Crystal, Case, Functional, Remark, Result
HOCl + GeH3(GeH3) reaction yielding HCl + GeH3(OGeH3) in water, "1 molar in pure water, molecules treated as undissociated, explicit solvent omitted", ωB97M-V/C-PCM//B3LYP-D4, checked against only a few measurements, Gibbs free energy of reaction at 25 °C -259.0 kJ mol⁻¹
N_O point defect close to the interface of amorphous HfO2 on amorphous In2O3, "5.5 Å deep in a-In2O3, measured from interface 1", TASK, one site in one model; a metastable level in HSE06; the glass itself may hold the carrier; includes a wider rearrangement of the stack; an unsure charge correction; the same calculation in HSE06 missed its lab check, (+7/+6) charge transition level above the a-In2O3 VBM 1.61 eV